Compound & Functional & Remark & Energy of the substitutional H above the most stable state of H there [eV] & Energy of the interstitial H above the most stable state of H there [eV] \\
\hline
H diffusion along the Σ17 (410)[001] symmetric tilt grain boundary in fcc Cu & DFT (r2SCAN) & this method missed its lab check & 0.37 & 0.00 \\
H diffusion along the Σ5 (310)[001] symmetric tilt grain boundary in bcc W & DFT (r2SCAN) & this method missed its lab check & 2.20 & 0.00 \\
H diffusion along the Ir Σ5(001) twist GB (fcc) & DFT (PBEsol) & the same calculation in r2SCAN missed its lab check & 0.97 & 0.00 \\